Relaxed structures from a DFT study of interstitial H near the interface of Al2SiO5 on GaN(0001)

They can include metastable forms and reference structures, such as a clean host or a free molecule. Learned potentials proposed many of the starting structures, and made any amorphous part.

A periodic cell (Al30Ga75H5N75O76Si15, charge -1), relaxed in r2SCAN:
276
Lattice="11.4785 0 0 -0.4415 11.47 0 0.5053 -0.5656 23.5528" pbc="T T T"
N 3.594 0.932 0.019
N 0.479 1.665 0.049
N 10.29 7.843 0.045
N 7.244 8.607 0.029
N 1.007 10.136 0.022
N 2.703 3.965 0.089
N 8.077 5.555 0.065
N 9.388 10.876 0.056
Ga 8.463 0.73 0.49
Ga 5.391 1.499 0.499
Ga 7.579 3.737 0.554
Ga 4.514 4.52 0.59
Ga 1.424 5.298 0.641
Ga 9.881 5.998 0.599
Ga 6.704 6.832 0.633
Ga 3.645 7.537 0.551
Ga 0.594 8.33 0.645
Ga 5.859 9.831 0.569
Ga 2.833 10.56 0.579
Ga 2.248 2.193 0.7
Ga 10.698 2.999 0.656
Ga 8.945 9.082 0.709
Ga -0.322 11.379 0.706
N 8.466 0.7 2.453
N 5.403 1.452 2.473
N 7.601 3.743 2.514
N 9.831 6.017 2.542
N 3.62 7.563 2.539
N 5.866 9.879 2.528
N 2.789 10.624 2.526
N 2.293 2.191 2.62
N 10.701 2.968 2.596
N 4.514 4.503 2.556
N 1.433 5.3 2.587
N 6.732 6.818 2.585
N 0.573 8.331 2.564
N 8.961 9.098 2.613
N -0.335 11.372 2.611
Ga 6.722 0.191 3.17
Ga 3.652 0.926 3.198
Ga 8.916 2.469 3.177
Ga 5.838 3.233 3.168
Ga 2.752 3.998 3.208
Ga 11.149 4.758 3.222
Ga 8.053 5.528 3.185
Ga 4.954 6.296 3.185
Ga 10.282 7.798 3.205
Ga 7.186 8.6 3.231
Ga 4.097 9.344 3.182
Ga 1.032 10.116 3.209
Ga 9.349 10.906 3.197
Ga 0.531 1.676 3.279
Ga 1.881 7.073 3.259
N 6.71 0.194 5.13
N 8.922 2.483 5.132
N 5.836 3.239 5.126
N 8.043 5.521 5.141
N 4.954 6.301 5.141
N 10.264 7.745 5.111
N 4.112 9.35 5.143
N 1.089 10.139 5.114
N 9.31 10.948 5.1
N 3.646 0.948 5.154
N 0.535 1.644 5.22
N 2.742 3.99 5.164
N 11.155 4.731 5.165
N 1.853 7.088 5.2
N 7.212 8.606 5.178
Ga 8.475 0.706 5.779
Ga 5.395 1.465 5.781
Ga 2.298 2.197 5.814
Ga 10.704 2.947 5.792
Ga 7.599 3.745 5.769
Ga 4.512 4.518 5.773
Ga 1.433 5.291 5.8
Ga 9.823 6.012 5.766
Ga 6.727 6.823 5.771
Ga 3.634 7.577 5.799
Ga 9.052 9.132 5.83
Ga 5.869 9.862 5.791
Ga 2.794 10.625 5.805
Ga 0.485 8.424 5.857
Ga 11.112 11.247 5.869
H 10.703 9.618 6.468
N 8.505 0.689 7.742
N 5.389 1.466 7.733
N 10.702 2.989 7.749
N 7.609 3.738 7.728
N 4.511 4.513 7.73
N 9.84 6.049 7.721
N 6.708 6.795 7.728
N 2.317 2.21 7.79
N 1.447 5.272 7.754
N 3.66 7.564 7.751
N 0.61 8.332 7.84
N 8.891 9.083 7.812
N 5.824 9.874 7.752
N 2.752 10.618 7.783
N 11.584 -0.047 7.868
Ga 6.726 0.197 8.343
Ga 8.063 5.543 8.309
Ga 3.644 0.922 8.409
Ga 0.534 1.722 8.417
Ga 8.945 2.473 8.371
Ga 5.83 3.251 8.361
Ga 2.762 4.005 8.391
Ga 11.158 4.771 8.358
Ga 4.954 6.282 8.4
Ga 1.913 7.049 8.41
Ga 10.284 7.842 8.372
Ga 7.14 8.579 8.383
Ga 4.07 9.333 8.427
Ga 9.362 10.862 8.433
Ga 0.989 10.14 8.478
N 8.081 5.554 10.243
N 6.716 0.23 10.272
N 8.954 2.493 10.34
N 5.821 3.268 10.314
N 11.174 4.761 10.32
N 10.315 7.817 10.323
N 7.134 8.569 10.331
N 3.643 0.916 10.389
N 0.511 1.708 10.392
N 2.751 4.005 10.369
N 4.944 6.259 10.367
N 1.915 7.048 10.352
N 4.072 9.302 10.389
N 9.31 10.858 10.43
N 0.987 10.172 10.514
Ga 7.605 3.798 10.848
Ga 5.408 1.468 10.935
Ga 2.297 2.208 10.896
Ga 9.838 6.046 10.86
Ga 6.72 6.779 10.898
Ga 5.844 9.89 10.906
Ga 8.444 0.717 10.966
Ga 10.701 3.014 10.986
Ga 4.507 4.51 11.045
Ga 1.442 5.297 10.966
Ga 0.596 8.32 10.951
Ga 8.909 9.017 11.017
Ga 11.492 -0.059 11.051
Ga 3.653 7.525 11.127
Ga 2.819 10.594 11.122
H 9.001 8.633 12.497
O 6.002 10.37 12.617
O 7.577 3.838 12.702
O 9.796 5.682 12.714
O 6.836 6.405 12.689
O 8.349 1.098 12.84
O 5.455 1.825 12.801
O 2.241 2.102 12.764
O 0.98 8.176 12.777
O 11.091 0.381 12.918
O 11.099 3.166 12.903
O 4.168 4.174 12.922
O 1.196 5.458 12.875
O 3.588 7.089 12.915
O 3.31 10.448 12.895
Al 7.111 2.272 13.407
Al 0.618 1.786 13.517
Al 11.148 4.842 13.491
Al 8.191 5.436 13.505
Al 3.872 2.252 13.609
Al 2.152 6.681 13.789
Al 9.509 0.198 13.886
O 8.139 10.11 14.013
Si 6.451 10.095 14.099
Si 0.557 8.833 14.196
Al 6.352 7.054 14.287
O 1.335 10.222 14.45
Si 2.876 10.809 14.386
Si 4.277 4.781 14.452
O 10.498 8.903 14.479
O 8.13 7.049 14.622
O 5.947 8.664 14.629
O 3.469 0.907 14.661
Al 8.836 8.648 14.841
O 8.733 4.491 14.891
O 5.557 5.615 14.864
O 7.099 2.413 15.08
O 4.089 3.266 15.142
O 2.947 5.527 15.106
O 1.156 7.554 15.102
O 6.476 -0.268 15.168
O 0.788 1.729 15.194
O 11.19 5.252 15.27
O 9.724 0.761 15.472
O 3.552 10.284 15.85
Si 9.757 4.762 16.03
Al 0.098 6.758 16.443
O 8.63 9.25 16.416
Al 1.056 0.818 16.572
Si 6.663 2.448 16.575
Al 5.61 -0.361 16.654
Al 3.613 2.409 16.746
O 5.295 1.531 16.842
O 10.103 3.367 16.842
O 0.757 10.574 16.88
Al 9.485 1.387 17.013
O 1.778 3.519 16.954
Al 2.784 5.056 16.965
O 9.697 6.116 16.963
O 6.601 3.901 17.221
O 2.68 0.982 17.306
O 1.464 6.186 17.427
O 11.154 8.149 17.419
Al 2.654 10.643 17.399
O 7.763 1.609 17.52
Al 0.239 3.244 17.683
O 3.892 6.616 17.687
O 6.715 6.789 17.727
O 4.002 3.89 17.756
Si 8.145 9.712 17.829
O 6.531 10.14 17.758
O 11.31 1.395 17.878
Si 0.387 9.425 17.983
O 9.361 -0.268 18.236
Al 8.433 6.74 18.231
O 2.023 9.061 18.204
O 4.209 10.817 18.22
Si 5.324 6.902 18.517
Al 2.416 7.329 18.454
Al 5.557 4.083 18.598
O 8.442 8.453 18.818
O 11.316 4.111 19.133
Al 5.442 10.067 19.217
O 11.234 10.203 19.212
Al 10.745 0.162 19.253
O 8.825 5.308 19.27
O 4.967 8.31 19.262
Al 7.543 1.732 19.383
O 9.171 2.542 19.411
O 5.385 5.59 19.544
O 6.2 2.817 19.634
Si 9.766 4.085 19.647
O 7.09 0.086 19.965
O 2.074 6.955 20.056
O 10.686 0.906 20.903
O 5.356 10.02 21.075
O 1.748 -0.375 21.283
O 7.68 1.987 21.331
O 1.426 2.565 21.295
O 10.132 3.803 21.272
O 2.339 4.722 21.304
O 9.395 7.309 21.279
O 6.364 7.496 21.329
O 2.94 9.047 21.344
O 8.045 9.856 21.328
O 4.616 2.612 21.412
O 0.248 8.637 21.433
Si 6.247 2.936 21.517
O 6.704 4.479 21.491
Al 5.68 5.876 21.512
O 0.271 6.01 21.452
Si 2.439 6.348 21.498
O 4.066 6.68 21.494
Al 4.617 8.436 21.532
Si 6.759 10.802 21.476
Al 9.446 2.142 21.55
Al 0.47 4.228 21.575
Al 7.938 8.139 21.688
Al 0.841 0.989 21.753
Al 3.057 3.201 21.798
Si 10.88 7.31 21.845
Si 1.53 9.589 21.804
H 4.05 0.38 22.552
H 8.53 5.002 22.598
H 9.895 10.235 22.59
N 7.182 -0.338 23.242
N 9.476 1.939 23.432
N 6.322 2.695 23.413
N 2.324 6.52 23.36
N 11.704 4.163 23.506
N 5.483 5.72 23.528
N 4.642 8.735 23.486

A periodic cell (Al30Ga75H5N75O76Si15, charge -1), relaxed in r2SCAN:
276
Lattice="11.4785 0 0 -0.4415 11.47 0 0.5053 -0.5656 23.5528" pbc="T T T"
N 0.464 1.664 0.023
N 10.28 7.836 0.03
N 7.249 8.593 0.009
N 0.993 10.129 0.004
N 9.376 10.862 0.049
N 2.701 3.969 0.053
N 8.081 5.544 0.066
Ga 8.462 0.715 0.502
Ga 5.399 1.493 0.454
Ga 3.64 7.516 0.503
Ga 5.866 9.829 0.523
Ga 2.824 10.551 0.544
Ga 2.239 2.196 0.645
Ga 10.692 2.999 0.645
Ga 7.573 3.731 0.553
Ga 4.512 4.511 0.568
Ga 1.418 5.287 0.62
Ga 9.882 5.999 0.601
Ga 6.702 6.821 0.614
Ga 0.585 8.316 0.617
Ga 8.941 9.072 0.709
Ga -0.337 11.379 0.677
N 5.427 1.446 2.417
N 8.481 0.682 2.477
N 7.601 3.737 2.514
N 4.514 4.487 2.537
N 3.612 7.526 2.477
N 0.564 8.305 2.538
N 5.878 9.882 2.472
N 2.767 10.611 2.501
N 2.278 2.2 2.558
N 10.693 2.976 2.586
N 1.429 5.285 2.569
N 9.831 6.033 2.559
N 6.725 6.806 2.569
N 8.956 9.091 2.625
N -0.354 11.384 2.585
Ga 3.661 0.951 3.094
Ga 4.112 9.307 3.076
Ga 6.718 0.18 3.152
Ga 0.535 1.69 3.236
Ga 8.915 2.461 3.174
Ga 5.836 3.216 3.16
Ga 2.752 3.985 3.189
Ga 11.147 4.761 3.214
Ga 8.05 5.523 3.179
Ga 4.947 6.281 3.167
Ga 1.889 7.056 3.218
Ga 10.285 7.81 3.229
Ga 7.16 8.591 3.203
Ga 0.986 10.1 3.15
Ga 9.362 10.89 3.223
N 3.658 1 5.012
N 4.135 9.288 5.001
N 6.721 0.172 5.12
N 8.933 2.455 5.132
N 5.845 3.219 5.122
N 8.055 5.519 5.138
N 4.949 6.277 5.13
N 0.948 10.1 5.069
N 0.549 1.681 5.187
N 2.741 3.981 5.152
N 11.15 4.75 5.162
N 1.876 7.061 5.17
N 10.283 7.819 5.179
N 7.17 8.59 5.158
N 9.377 10.886 5.172
Ga 2.793 10.624 5.556
Ga 0.128 -0.113 5.826
Ga 8.483 0.677 5.788
Ga 5.376 1.434 5.766
Ga 2.332 2.179 5.799
Ga 10.7 2.962 5.787
Ga 7.603 3.729 5.762
Ga 4.514 4.496 5.766
Ga 1.441 5.271 5.794
Ga 9.826 6.032 5.777
Ga 6.711 6.796 5.763
Ga 3.651 7.584 5.783
Ga 0.579 8.361 5.823
Ga 8.937 9.093 5.795
Ga 5.81 9.855 5.777
H 2.721 10.567 7.32
N 8.485 0.676 7.746
N 5.36 1.445 7.733
N 10.705 2.96 7.745
N 7.603 3.723 7.721
N 4.504 4.497 7.726
N 9.834 6.026 7.726
N 6.705 6.789 7.721
N 3.651 7.566 7.749
N 11.573 -0.117 7.815
N 2.315 2.184 7.79
N 1.439 5.279 7.75
N 0.569 8.365 7.797
N 8.936 9.085 7.757
N 5.81 9.85 7.751
Ga 6.7 0.181 8.35
Ga 8.052 5.524 8.305
Ga 0.533 1.677 8.411
Ga 8.937 2.461 8.372
Ga 5.824 3.232 8.362
Ga 2.75 3.997 8.393
Ga 11.157 4.747 8.36
Ga 4.944 6.265 8.397
Ga 1.894 7.065 8.407
Ga 10.278 7.811 8.37
Ga 7.16 8.574 8.363
N 2.73 10.587 8.398
Ga 9.341 10.864 8.433
Ga 3.65 0.967 8.537
Ga 4.12 9.263 8.559
Ga 0.903 10.104 8.637
N 8.074 5.541 10.236
N 6.703 0.216 10.28
N 8.946 2.483 10.339
N 5.821 3.252 10.318
N 11.168 4.745 10.319
N 10.315 7.798 10.32
N 7.159 8.56 10.313
N 0.502 1.678 10.389
N 2.737 4.002 10.371
N 4.941 6.238 10.365
N 1.906 7.054 10.355
N 9.303 10.856 10.425
N 3.645 0.954 10.508
N 4.119 9.244 10.503
N 0.928 10.146 10.643
Ga 2.272 2.22 10.945
Ga 7.599 3.79 10.851
Ga 9.828 6.027 10.854
Ga 6.717 6.77 10.886
Ga 5.874 9.872 10.949
Ga 8.43 0.71 10.972
Ga 5.42 1.465 10.989
Ga 10.693 2.997 10.985
Ga 4.502 4.489 11.046
Ga 1.434 5.294 10.969
Ga 0.578 8.289 11.018
Ga 8.921 9.01 11.017
Ga 11.462 -0.066 11.121
Ga 2.825 10.577 11.14
Ga 3.66 7.486 11.173
H 9.021 8.661 12.504
O 6.037 10.413 12.636
O 7.573 3.847 12.704
O 9.788 5.693 12.712
O 6.832 6.418 12.681
O 8.348 1.105 12.848
O 5.464 1.831 12.844
O 2.203 2.136 12.807
O 0.997 8.118 12.831
O 11.068 3.163 12.907
O 4.157 4.158 12.925
O 1.183 5.438 12.879
O 3.587 7.025 12.948
O 3.319 10.42 12.921
O 11.067 0.391 12.961
Al 7.117 2.284 13.423
Al 11.128 4.839 13.494
Al 8.183 5.446 13.506
Al 0.591 1.801 13.554
Al 3.86 2.253 13.621
Al 2.128 6.663 13.808
Al 9.487 0.206 13.916
O 8.142 10.104 14.041
Si 6.455 10.1 14.121
Si 0.561 8.813 14.233
Al 6.333 7.055 14.28
Si 4.262 4.781 14.45
Si 2.869 10.801 14.398
O 10.497 8.868 14.493
O 1.325 10.213 14.457
O 8.111 7.047 14.627
O 5.928 8.666 14.619
O 3.446 0.902 14.663
O 8.742 4.493 14.882
O 5.547 5.612 14.857
Al 8.833 8.637 14.859
O 7.116 2.415 15.093
O 2.932 5.513 15.12
O 6.479 -0.268 15.191
O 0.76 1.741 15.228
O 4.08 3.266 15.15
O 1.163 7.549 15.15
O 11.19 5.249 15.275
O 9.709 0.763 15.5
O 3.545 10.285 15.864
Si 9.755 4.761 16.031
O 8.633 9.233 16.436
Al 0.089 6.749 16.467
Al 1.04 0.806 16.587
Si 6.65 2.444 16.577
Al 5.599 -0.356 16.666
O 5.278 1.533 16.84
Al 3.592 2.412 16.754
O 10.101 3.369 16.848
O 0.743 10.562 16.885
Al 9.472 1.403 17.036
O 1.781 3.509 16.965
Al 2.78 5.052 16.973
O 9.692 6.116 16.961
O 6.596 3.901 17.218
O 2.666 0.975 17.316
O 1.455 6.17 17.446
Al 2.646 10.642 17.41
O 7.739 1.594 17.52
O 11.149 8.135 17.45
Al 0.239 3.236 17.687
O 3.885 6.616 17.686
O 6.707 6.79 17.725
O 3.997 3.889 17.765
Si 8.137 9.705 17.842
O 6.521 10.126 17.761
O 11.303 1.39 17.891
Si 0.379 9.421 17.996
O 9.345 -0.275 18.249
Al 8.425 6.735 18.234
O 2.017 9.062 18.212
O 4.201 10.822 18.231
Si 5.316 6.901 18.514
Al 2.408 7.329 18.452
Al 5.555 4.081 18.595
O 8.428 8.444 18.832
O 11.316 4.102 19.141
Al 5.435 10.064 19.216
O 11.224 10.204 19.22
Al 10.73 0.159 19.256
O 8.818 5.294 19.259
O 4.951 8.306 19.265
Al 7.545 1.726 19.376
O 9.174 2.528 19.364
O 5.381 5.587 19.539
O 6.206 2.815 19.626
Si 9.756 4.068 19.635
O 7.086 0.085 19.957
O 2.063 6.967 20.055
O 10.674 0.902 20.904
O 5.362 10.015 21.068
O 1.74 -0.381 21.267
O 7.691 1.99 21.313
O 1.425 2.559 21.27
O 10.114 3.782 21.262
O 2.328 4.719 21.268
O 9.389 7.296 21.255
O 6.362 7.492 21.312
O 2.939 9.053 21.332
O 8.052 9.848 21.308
O 4.621 2.628 21.39
O 0.249 5.995 21.431
O 0.241 8.626 21.418
Si 6.256 2.942 21.497
Al 0.458 4.22 21.544
O 6.725 4.482 21.468
Al 5.686 5.869 21.494
Si 2.439 6.34 21.481
O 4.065 6.671 21.478
Al 4.614 8.429 21.505
Si 6.768 10.795 21.458
Al 9.444 2.127 21.57
Al 0.836 0.986 21.73
Al 7.939 8.131 21.665
Al 3.055 3.205 21.764
Si 10.87 7.298 21.826
Si 1.521 9.582 21.785
H 4.051 0.364 22.516
H 8.544 4.988 22.598
H 9.866 10.22 22.583
N 7.193 -0.341 23.217
N 2.314 6.509 23.329
N 9.468 1.926 23.443
N 6.325 2.695 23.386
N 4.099 0.36 23.537
N 11.695 4.159 23.49
N 5.487 5.705 23.499
N 4.639 8.725 23.463

A periodic cell (Al30Ga75H5N75O76Si15, net moment 1 μB), relaxed in r2SCAN:
276
Lattice="11.4785 0 0 -0.4415 11.47 0 0.5053 -0.5656 23.5528" pbc="T T T"
N 3.59 0.923 0.023
N 7.24 8.605 0.035
N 0.998 10.134 0.033
N 0.471 1.662 0.055
N 2.698 3.962 0.079
N 8.077 5.551 0.07
N 10.284 7.845 0.056
N 9.384 10.871 0.071
Ga 8.461 0.723 0.496
Ga 5.387 1.494 0.491
Ga 7.573 3.733 0.546
Ga 3.641 7.532 0.531
Ga 10.689 3.002 0.645
Ga 4.51 4.515 0.575
Ga 1.419 5.293 0.624
Ga 9.879 6.002 0.603
Ga 6.699 6.826 0.617
Ga 0.588 8.329 0.649
Ga 5.851 9.831 0.556
Ga 2.821 10.553 0.583
Ga 2.246 2.192 0.683
Ga 8.939 9.08 0.715
Ga -0.328 11.378 0.712
N 8.475 0.685 2.478
N 5.401 1.444 2.471
N 7.601 3.738 2.512
N 4.513 4.495 2.546
N 3.62 7.558 2.526
N 5.851 9.878 2.522
N 2.761 10.616 2.546
N 2.295 2.191 2.607
N 10.694 2.977 2.591
N 1.43 5.291 2.575
N 9.829 6.035 2.562
N 6.727 6.808 2.575
N 0.565 8.329 2.582
N 8.95 9.098 2.631
N -0.342 11.376 2.628
Ga 6.718 0.184 3.164
Ga 3.649 0.925 3.186
Ga 0.532 1.697 3.247
Ga 8.914 2.465 3.171
Ga 5.836 3.227 3.158
Ga 2.754 3.995 3.19
Ga 11.146 4.764 3.211
Ga 8.049 5.524 3.176
Ga 4.951 6.285 3.164
Ga 1.888 7.058 3.224
Ga 10.275 7.812 3.222
Ga 7.159 8.591 3.2
Ga 4.084 9.337 3.167
Ga 1.007 10.112 3.227
Ga 9.355 10.895 3.221
N 6.725 0.179 5.128
N 3.637 0.935 5.143
N 8.928 2.46 5.128
N 5.838 3.228 5.117
N 2.747 3.987 5.15
N 8.052 5.521 5.135
N 4.953 6.285 5.123
N 4.077 9.348 5.131
N 0.543 1.69 5.194
N 11.148 4.756 5.158
N 1.873 7.058 5.169
N 10.267 7.824 5.167
N 7.16 8.591 5.153
N 0.993 10.117 5.174
N 9.371 10.887 5.168
Ga 11.581 -0.096 5.83
Ga 8.488 0.686 5.79
Ga 5.397 1.453 5.772
Ga 2.316 2.207 5.807
Ga 10.692 2.973 5.785
Ga 7.602 3.734 5.761
Ga 4.514 4.507 5.766
Ga 1.436 5.27 5.793
Ga 9.821 6.033 5.773
Ga 6.712 6.797 5.763
Ga 3.649 7.563 5.782
Ga 0.556 8.336 5.81
Ga 8.928 9.096 5.791
Ga 5.832 9.864 5.784
Ga 2.761 10.621 5.798
N 8.502 0.683 7.741
N 5.389 1.462 7.721
N 10.701 2.972 7.737
N 7.604 3.729 7.717
N 4.506 4.506 7.721
N 1.439 5.274 7.742
N 9.832 6.031 7.718
N 6.709 6.793 7.715
N 3.658 7.55 7.724
N 8.929 9.091 7.746
N 5.826 9.866 7.74
N 11.578 -0.107 7.799
N 2.307 2.205 7.779
N 0.548 8.343 7.754
N 2.76 10.639 7.753
Ga 6.72 0.194 8.339
Ga 8.054 5.53 8.305
Ga 3.646 0.928 8.404
Ga 0.527 1.689 8.394
Ga 8.939 2.47 8.371
Ga 5.826 3.246 8.358
Ga 2.755 4.005 8.391
Ga 11.156 4.755 8.357
Ga 4.95 6.275 8.395
Ga 1.891 7.062 8.388
Ga 10.269 7.818 8.36
Ga 7.154 8.577 8.358
Ga 4.065 9.326 8.418
Ga 9.355 10.863 8.425
Ga 1.01 10.119 8.472
H 2.319 8.891 9.321
N 8.075 5.546 10.233
N 6.713 0.228 10.263
N 8.947 2.489 10.334
N 5.815 3.262 10.307
N 11.166 4.75 10.31
N 1.895 7.031 10.343
N 10.311 7.81 10.301
N 7.151 8.565 10.3
N 3.639 0.907 10.38
N 0.5 1.692 10.36
N 2.744 3.995 10.362
N 4.94 6.254 10.357
N 4.091 9.297 10.4
N 9.305 10.857 10.407
N 0.966 10.18 10.528
Ga 7.598 3.793 10.85
Ga 5.404 1.464 10.934
Ga 2.287 2.196 10.885
Ga 9.832 6.037 10.854
Ga 6.719 6.776 10.887
Ga 5.866 9.887 10.901
Ga 8.438 0.715 10.963
Ga 10.696 3.004 10.979
Ga 4.502 4.502 11.045
Ga 1.431 5.277 10.973
Ga 0.58 8.316 10.962
Ga 8.915 9.016 11.007
Ga 11.474 -0.058 11.063
Ga 3.647 7.511 11.126
Ga 2.82 10.592 11.135
H 9.023 8.659 12.488
O 6.023 10.364 12.608
O 2.231 2.088 12.749
O 7.567 3.835 12.699
O 9.791 5.679 12.703
O 6.837 6.411 12.675
O 8.344 1.09 12.833
O 5.45 1.817 12.795
O 0.965 8.166 12.772
O 11.078 0.38 12.914
O 11.096 3.159 12.887
O 4.158 4.163 12.916
O 1.185 5.445 12.874
O 3.574 7.07 12.905
O 3.318 10.426 12.897
Al 7.106 2.266 13.407
Al 0.612 1.782 13.519
Al 11.133 4.833 13.495
Al 8.187 5.433 13.504
Al 3.863 2.241 13.604
Al 2.149 6.659 13.797
Al 9.498 0.19 13.891
O 8.139 10.097 14.02
Si 6.451 10.086 14.099
Si 0.553 8.822 14.195
Al 6.346 7.048 14.28
Si 4.275 4.767 14.449
O 1.331 10.211 14.44
Si 2.874 10.795 14.386
O 10.493 8.884 14.482
O 3.459 0.895 14.647
O 8.122 7.039 14.618
O 5.934 8.656 14.62
O 5.561 5.6 14.846
O 8.755 4.48 14.875
Al 8.833 8.635 14.854
O 7.103 2.41 15.078
O 4.085 3.253 15.137
O 2.949 5.516 15.106
O 1.159 7.546 15.097
O 6.471 -0.273 15.161
O 0.786 1.733 15.193
O 11.192 5.25 15.271
O 9.723 0.761 15.471
O 3.55 10.279 15.849
Si 9.759 4.76 16.033
Al 0.095 6.758 16.442
O 8.625 9.234 16.427
Al 1.059 0.827 16.574
Si 6.667 2.446 16.573
Al 5.61 -0.365 16.652
O 5.3 1.529 16.84
Al 3.621 2.409 16.752
O 10.103 3.372 16.857
O 0.756 10.58 16.877
Al 9.489 1.381 17.015
O 1.774 3.518 16.97
Al 2.781 5.054 16.97
O 9.691 6.117 16.959
O 6.608 3.9 17.218
O 2.684 0.984 17.304
O 1.46 6.185 17.427
O 11.153 8.152 17.412
Al 2.653 10.644 17.398
O 7.767 1.609 17.52
Al 11.715 3.248 17.703
O 3.889 6.62 17.691
O 6.708 6.792 17.729
O 4.008 3.895 17.75
Si 8.142 9.708 17.837
O 6.528 10.137 17.757
O 11.308 1.396 17.883
Si 0.386 9.429 17.977
O 9.36 -0.272 18.236
Al 8.428 6.742 18.23
O 2.021 9.063 18.199
O 4.208 10.816 18.219
Si 5.319 6.906 18.521
Al 2.41 7.333 18.451
Al 5.563 4.088 18.593
O 8.435 8.451 18.831
O 11.315 4.107 19.161
Al 5.44 10.071 19.218
O 11.237 10.201 19.213
Al 10.745 0.157 19.254
O 8.82 5.31 19.27
O 4.963 8.311 19.277
Al 7.539 1.726 19.379
O 9.165 2.541 19.428
O 5.383 5.591 19.547
O 6.201 2.818 19.633
Si 9.755 4.087 19.657
O 7.09 0.08 19.96
O 2.066 6.962 20.054
O 10.681 0.902 20.906
O 5.352 10.025 21.082
O 1.746 -0.374 21.294
O 7.669 1.973 21.336
O 1.418 2.563 21.298
O 10.116 3.807 21.285
O 2.33 4.723 21.3
O 9.39 7.301 21.29
O 6.358 7.494 21.337
O 8.045 9.858 21.337
O 4.612 2.609 21.409
O 0.236 8.643 21.445
O 2.933 9.045 21.354
Al 9.437 2.138 21.543
Si 6.243 2.932 21.508
O 6.702 4.475 21.493
Al 5.675 5.872 21.5
O 0.274 6.016 21.462
Si 2.427 6.35 21.493
O 4.057 6.677 21.498
Al 4.612 8.435 21.52
Si 6.758 10.803 21.475
Al 0.46 4.228 21.56
Al 7.934 8.139 21.685
Al 0.833 0.988 21.753
Al 3.051 3.201 21.785
Si 1.522 9.589 21.809
Si 10.874 7.311 21.851
H 4.046 0.359 22.555
H 8.543 4.997 22.603
H 9.892 10.229 22.604
N 7.182 -0.342 23.249
N 9.469 1.931 23.433
N 6.317 2.69 23.412
N 2.317 6.519 23.364
N 11.695 4.165 23.505
N 5.478 5.714 23.523
N 4.633 8.735 23.488
